Calculated properties

Within HSE06 hybrid DFT, a Fe_{Ga}-In_{Ga} pair in wurtzite gallium nitride (space group P6₃mc, No. 186) (total spin moment of 4 μB in the +1 charge state and 5 μB in the 0 charge state) (remark: from an extrapolated curve; such values missed their lab check) is found to have a Franck–Condon energy E_FC in final charge state +1, from the ground-state geometry of initial charge state 0 of 0.34 eV and a Huang–Rhys factor in charge state +1, starting from the geometry of charge state 0 of 6.5.

The etch step (*CH2)2(*O)SiF + H(g) → (*CH2)2SiF• + *OH (H• breaking the Si-O back bond, from the O side; CH2 in place of two of the site's O neighbours) on α-cristobalite SiO2(101) with 4.9 single silanols per nm² (1.63 nm² cell) was studied in r2SCAN+rVV10, where its Δμ_⊥ per cell (initial surface → adsorbed products, outward positive) equals -0.01 e Å.

An N atom (bonded to 2 C and Ta; one of 2 alike) of intact adsorbed Ta(NMe2)5 on pristine Rh(111) (surface coverage 1.01 nm⁻²) was studied in RPBE ΔSCF on r2SCAN+rVV10 geometries (remark: not checked against measurements; at best metastable, as a reacted form is lower; the hole is probably overscreened in this small cell; a charge-transfer final state, so the main line may lie higher), where its core-level N 1s binding-energy shift (relative to N bonded to 2 C and Ta in gaseous Ta(NMe2)5, a mean over 5 such atoms, after adding the adsorbate-free surface's work function) equals -0.01 eV.

decomposition of adsorbed Zn(C₂H₅)₂ to adsorbed Zn(C₂H₅) and adsorbed C₂H₅ on Mo(110) with 5.3 preadsorbed Br atoms per nm² (1.12 nm² of surface per periodic cell) was studied in RPBE//rev-vdW-DF2 (remark: the layer rearranges into a higher form than its reference, and a lower one may exist; the reactant is unbound in this method, so this means little; the top lies below the separated reactants or products), where its activation energy from the adsorbed reactant equals -0.03 eV.

an Ru atom inserted into amorphous As₂Se₃ (net charge +1, Fermi energy at midgap, cell average over ground-state sites) was studied in HSE06 on r2SCAN geometries (remark: not checked against measurements; a learned potential made the glass; the guest binds to a flaw of the glass in some cells), where its solution energy referenced to the isolated Ru atom equals -5.47 eV.

TS-4 in the H₃PO₄-assisted hydrolysis of silicon nitride in water, modelled as Si-N bond cleavage in the Si(NH₂)₃-NHSiH₃ cluster (3 further explicit waters, etchant at 1 mol/L, associative path; at this point: H transfer) was studied in B3LYP-D4/C-PCM, where its absolute value of the imaginary frequency equals 883 cm^-1.

A Zn atom (bonded to 3 O and 1 H; to 4 O without the defect; 1.72 Å from the defect) at an O vacancy holding one H (charge +1; as H on metal; the missing O was bonded to 1 Ga and 3 Zn; nearest metals Zn at 1.8 Å, Zn at 1.8 Å, Zn at 2.2 Å, Ga at 2.7 Å and Zn at 3.3 Å) in amorphous 1:1:2 indium-gallium-zinc oxide was studied in LAK on r2SCAN geometries (remark: such values missed their lab check; a learned potential made the glass), where its C_Q (e²qQ/h) of ⁶⁷Zn equals 25.4 MHz.

An O atom (neighbours Ga at 1.86 Å (which has 4 O), Ga at 1.89 Å (4 O), Ga at 1.93 Å (5 O); 2.45 Å from the defect) at interstitial H (charge -1; as H on metal; nearest metals Ga at 1.7 Å, Ga at 1.8 Å, Ga at 2.8 Å, Ga at 3.0 Å and Ga at 3.6 Å) in Ga-Zn-O in the amorphous phase (Ga:Zn at. ratio 5:1) was studied in r2SCAN ΔSCF (remark: not checked against measurements; a learned potential made the glass; usually not the lowest form at this charge; includes a lasting rearrangement of the glass; without the cell's charged background, about 0.2 eV higher per unit of positive charge), where its O 1s core-level binding energy shift relative to the O average in the defect-free film equals -0.38 eV.

Y-Ta co-doped Pbcn Hf₀.₅Zr₀.₅O₂ (6.25 cat.% Y, 6.25 cat.% Ta) (ε_xx = ε_yy = -2% referred to the polar phase's (001) plane, this phase's own lowest-energy orientation, one SQS realization, Hf₁₄Zr₁₄Y₂Ta₂O₆₄) was studied in DFT (PBEsol) (remark: not checked against measurements), where its pseudocubic short-axis length equals 4.943 Å, its middle pseudocubic lattice parameter equals 5.142 Å and its longest pseudocubic lattice parameter equals 5.730 Å.

the SiHCH₃* → CH₃* + SiH* step on the Ni/Si-terminated NiSi(010) slab (bulk axes ordered b < a < c) was studied in RPBE//rev-vdW-DF2 (remark: not checked against measurements), where its reaction energy with each species adsorbed separately equals 0.05 eV.

Within HSE06 on r2SCAN+rVV10 geometries, a vacuum-separated Hf₀.₅Zr₀.₅O₂ (100) slab containing 6 cation planes and constructed from the non-centrosymmetric orthorhombic structure (space group Pca2_1) (polar axis: c, ordering: alternate Hf and Zr planes, adsorbate loading per face: 2 HCl per 26 Å²) (remark: not checked against measurements; the bare film is only metastable) is found to have a ΔE_ads per HCl vs. the bare slab (exothermic if negative) of -1.126 eV.

Within harmonic transition-state theory on rev-vdW-DF2, RuCl₂(CO)₃* → RuCl(CO)₃* + Cl* on H-precovered, Al-terminated RuAl(100) (13.0 H/nm²) (1.07 nm² of surface per periodic cell) (remark: this method missed its lab check on clean surfaces' barriers; the layer rearranges into a higher form than its reference, and a lower one may exist; it may split as it lands; may be too fast, as any rise to the separated fragments isn't counted) is found to have a log10 k_fwd (s⁻¹) at 200 °C of 10.1, a log10 k_fwd (s⁻¹) at 300 °C of 10.5 and a log10 k_fwd (s⁻¹) at 400 °C of 10.8.

A Si atom (bonded to 4 Si at 2.34 to 2.63 Å; 2.1 Å from the defect's centre; 3.5 Å into the Si0.75Ge0.25 from the interface) at a Ge vacancy (charge 0; 2.1 Å into the Si0.75Ge0.25 from the interface) in a stack of SiO₂ on (001)-oriented Si₀.₇₅Ge₀.₂₅ strained to match the silicon lattice was studied in HSE06 hybrid DFT (remark: one small model of the interface; the alloy is an ordered stand-in), where its net charge on Si from ground-state IAO population analysis equals -0.12 e.

The reaction Si-C + HBr → Si-Br + H-C of one molecule with one Si-C bond in amorphous SiOCN containing 11 atomic percent hydrogen (modeled as Si₄₀O₄₀N₁₈C₁₀H₁₄) (one typical site, d(Si–C) = 1.86 Å, ∠Si–C–X = 109°, 110° and 112° to this bond, attacked Si coordination 2 O + 1 N + 1 C, leaving C coordination 2 H + 2 Si) was studied in r2SCAN+rVV10 (remark: the glass is a bond-switching model), where its ΔZPE of the pre-reaction complex (vs. free molecule + bare glass) equals 0.04 eV and its ZPE(products) − ZPE(free reactant molecule) − ZPE(empty glass) equals 0.16 eV.

Within DD-r2SCAN, Pd_{Zr} in baddeleyite (zirconium dioxide) (net spin moment: 1 μB for charge -1, 0 μB for charge -2, metastable defect configuration for charge -1) is found to have a (-1/-2) charge transition level above the VBM of 2.26 eV and a (-1/-2) charge transition level below the CBM of 3.75 eV.

N_{O} in alpha-aluminum oxide (total spin moment of 0 μB in the +1 charge state and 1 μB in the 0 charge state) was studied in HSE06 hybrid DFT (remark: the spin is unsure; a lower electronic state was found; one vibration describes it poorly; such barriers missed their lab check, and real ones can be far lower), where its classical hole capture barrier at charge 0 from the configuration coordinate diagram equals 0.15 eV.

Within HSE06 on r2SCAN geometries, a Zn atom (bonded to 4 O; 3.20 Å from the defect) at two interstitial H from a split H2 (charge 0; as one H on metal and a hydroxyl; the metals nearest to either H are Zn at 1.7 Å, Zn at 1.8 Å, Ga at 2.3 Å, Zn at 2.5 Å and In at 2.7 Å) in amorphous 1:3:6 indium-gallium-zinc oxide (remark: such values missed their lab check; a learned potential made the glass; the sign means little, as η is near 1) is found to have a C_Q (e²qQ/h) of ⁶⁷Zn of -15.1 MHz.

Pd at the coincidence-site interface formed by joining Cu(111) to Ti(0001) (one impurity atom per 0.66 nm², near-coincidence match of 4:3 surface cells, in-plane rotation 30°, misfit accommodated by straining the titanium -0.6% and -0.6%) was studied in r2SCAN meta-GGA (remark: not checked against measurements; an idealized interface, with no sites tried inside the Ti; the conductor would break within itself first), where its surface segregation energy, substitutional solute in bulk Cu to the Cu fracture surface, negative if bound equals -0.17 eV.

The etch step (*Ge)2GeF2 + F2(g) → (*Ge)GeF3 + *GeF (F2 breaking the Ge-Ge back bond; once the site has reacted with 1 HF) on Ge(111):H (1 H per top Ge) (computational cell spanning 1.25 nm² in the surface plane) was studied in rev-vdW-DF2//r2SCAN+rVV10 (remark: not checked against measurements), where its reaction energy at the most favourable site found (product relative to separated reactants) equals -5.63 eV.

Within PBEsol on rescaled r2SCAN geometries, an extra Cl atom in amorphous Ta4N5 (mean over cells, most stable site half filled in equilibrium with ideal Cl2 gas) (remark: not checked against measurements; a most stable site has a host atom moved to another place, and a lower one may have been missed; a cell of the glass isn't fully settled; a learned potential made the glass) is found to have a log₁₀(P_gas/1 bar) at T = 25 °C of -34.0, a log₁₀(P_gas/1 bar) at T = 100 °C of -25.3 and a log₁₀(P_gas/1 bar) at T = 400 °C of -10.0.

Within LAK on r2SCAN geometries, an O atom (bonded to 2 In and 1 Ga; 3.88 Å from the defect) at two interstitial H from a split H2 (charge 0; as one H on metal and a hydroxyl; the metals nearest to either H are Zn at 1.7 Å, Zn at 1.7 Å, Zn at 2.3 Å, Ga at 2.4 Å and Ga at 2.6 Å) in low-density amorphous InGaZnO₄ (5.53 g/cm³) (remark: such values missed their lab check; a learned potential made the glass) is found to have an oxygen-17 quadrupolar coupling C_Q of 5.36 MHz.

A neutral Sn atom on In's site in clean InN (101̄0) (cell cross-section 1.61 nm² parallel to the surface) was studied in RPBE//r2SCAN+rVV10 (remark: r2SCAN+rVV10 missed its lab check), where its ΔE_seg from layer 6 to the surface layer, negative when the atom prefers the surface layer equals 0.09 eV, its ΔE_seg(L6→L2), negative for favourable segregation equals -0.40 eV, its segregation energy from the sixth atomic layer to the third atomic layer, negative if favourable equals 0.07 eV and its energy of the atom in the fourth layer relative to the sixth layer equals -0.10 eV.

wurtzite-structure ZnS with 8.33% of its cation sites occupied by Ca (cell relaxed to zero stress, single Zn₄₄Ca₄S₄₈ SQS, all units switched together via the layered hexagonal phase) was studied in DFT-LDA (remark: not checked against measurements), where its polarization reversal barrier equals 294.6 meV per formula unit, its E_reversed − E_initial (dopants fixed in place) equals -0.3 meV per formula unit and its c-axis spontaneous polarization, half the polarization change on switching equals 62.5 μC/cm².

the splitting of SiH₃SiH₂* into SiH₃* and SiH₂* on the silicon-terminated (110) face of Mo₃Si already carrying 5.9 adsorbed oxygen atoms per square nanometer (1.35 nm² of surface per periodic cell) was studied in harmonic transition-state theory on RPBE//rev-vdW-DF2 (remark: the layer rearranges into a higher form than its reference, and a lower one may exist), where its log10 of the reverse reaction rate per site in s⁻¹ at unit coverages and 300 °C equals 6.7.

Within r2SCAN-D4/SMD//B3LYP-D4, the aqueous cleavage of the Si-C bond of Si(OH)F2-CH3 (a cluster model of a low-k organosilicate) by OH⁻ with N(CH3)4⁺ (3 further explicit waters, etchant at 1 mol/L, its parts already together, associative path) (remark: this method missed its lab check) is found to have a G_rel of the reactant complex (RC) at 25 °C, with the infinitely separated reactants set to zero of -31.3 kJ/mol, a G(TS1) − ΣG(isolated reactants) at 25 °C (Si–O bond formation and 2 H transfers) of 28.2 kJ/mol, a Gibbs energy of the addition intermediate at 25 °C measured from the isolated reactants of -27.1 kJ/mol, a Gibbs free energy of TS2 (Si–C bond cleavage with H transfer) relative to the separated reactants at 25 °C of 100.5 kJ/mol and a Gibbs free energy of the product complex relative to the separated reactants at 25 °C of -133.5 kJ/mol.

The etch step O3(g) → O (on 1 Se) + O2 (near the surface, with no covalent bond to it) (O3 breaking its O-O bond) on monolayer WSe₂ sheet (simulation cell with a 1.51 nm² cross-section parallel to the surface) was studied in transition-state theory on r2SCAN+rVV10 (remark: not checked against measurements; a spin crossing wasn't calculated), where its log10 of the gas-surface reaction rate per open site in s⁻¹ at 1 Torr and 25 °C, gas phase as the initial state equals -3.9, its log10 of the gas-surface reaction rate per open site in s⁻¹ at 1 Torr and 250 °C, gas phase as the initial state equals -0.9, its log10 of the gas-surface reaction rate per open site in s⁻¹ at 1 Torr and 600 °C, gas phase as the initial state equals 0.9, its log10 k (k in s⁻¹) at 25 °C, starting from the adsorbed state equals 1.6, its log10 k (k in s⁻¹) at 250 °C, starting from the adsorbed state equals 6.5 and its log10 k (k in s⁻¹) at 600 °C, starting from the adsorbed state equals 9.1.

Within harmonic transition-state theory on RPBE//rev-vdW-DF2, SiH₂Cl₂(ads) → SiHCl₂(ads) + H(ads) on WSi₂(112) (tetragonal, Si termination, Cl precoverage 8.0 nm⁻²) (1.24 nm² of surface per periodic cell) (remark: the surface itself rearranges; the layer rearranges into a lower form than its reference; the layer has a lower arrangement that the search missed; counts from the reactant's rearranged layer; the top may be too high, as its layer is in a higher form than the reactant's; may include a further rebuilding of the surface; the reactant is unbound in this method, so this means little) is found to have a log10 k_fwd (s⁻¹) at 200 °C of -19.9, a log10 k_fwd (s⁻¹) at 300 °C of -14.4 and a log10 k_fwd (s⁻¹) at 400 °C of -10.5.

Ca-Si co-doped h-BN-like AlN (16.7% Ca, 16.7% Si of cation sites), constrained to be planar (ε_xx = ε_yy = 0% referred to the wurtzite phase's (0001) plane, one SQS realization, Al₃₂Ca₈Si₈N₄₈) was studied in r2SCAN+rVV10, where its mean net Bader charge of Al equals 2.51 e, its mean net Bader charge of Ca equals 1.39 e, its mean net Bader charge of Si equals 3.11 e and its mean net Bader charge of N equals -2.42 e.

Within PBEsol on HSE06 geometries, a B_{Si}-Ga_{Si} pair in 4H-silicon carbide (4H polytype, charge -1, spin 1/2, on the hexagonal site of Si and the hexagonal site of Si, about C1 symmetry, nucleus: Si with 4 C at 1.88 to 1.90 Å, 1.89 Å from the atom with the most spin) is found to have a Voronoi spin population of the atom of 0.006 electrons.

N loss from adsorbed MoN(CO)₃ to give Mo(CO)₃* and N* on β-Mo₂N(001) with Mo/N termination was studied in harmonic transition-state theory on r2SCAN+rVV10//rev-vdW-DF2 (remark: the same calculation in rev-vdW-DF2 missed its lab check on barriers; a ligand is bound by another atom than usual), where its log10 of the reverse reaction rate per site in s⁻¹ at unit coverages and 300 °C equals 7.8.

Within LAK on r2SCAN+rVV10 geometries, 2H-MoS₂ (space group P63/mmc) doped with 2.3×10²¹ cm⁻³ tellurium occupying 6.25% of the sulfur sites (bulk layered structure, periodically repeated neutral impurities, r2SCAN+rVV10 lattice of the pure host, spin-orbit coupling not included) (remark: not checked against measurements) is found to have a v_doped/v_undoped (conduction band velocity, supercell folding corrected, at the filling level for one electron per dopant) of 1.1, an unfolded CB spectral weight at E_F assuming 1 e⁻ per dopant of 89 %, a proportion of conduction-band wavefunction weight on Te sites at E_F assuming one electron per dopant of 3.3 % and a contribution of the replaced host atom to the conduction band before doping, at the Fermi level for one electron per dopant of 1.8 %.

Within r2SCAN with a full core hole, an O atom (of a hydroxyl; neighbours Ga at 1.98 Å (which has 4 O), Zn at 2.26 Å (5 O), In at 2.28 Å (6 O); H at 1.016 Å; 1.02 Å from the defect) at interstitial H (charge +1; as a hydroxyl; nearest metals Ga at 2.3 Å, Zn at 2.5 Å, In at 2.7 Å, Ga at 2.7 Å and Zn at 2.8 Å) in amorphous 2:1:1 indium-gallium-zinc oxide (remark: such values missed their lab check; a learned potential made the glass) is found to have an O K-edge absorption onset shift relative to the same atom without the defect of 1.69 eV and an E_centroid(with defect) − E_centroid(without defect) for the same atom's O K-edge absorption of 1.13 eV.